{"formula": "KLiTa2O6", "sg": "R32, #155", "xc": "DFT (r2SCAN)", "heat of formation [eV per atom]": -2.9}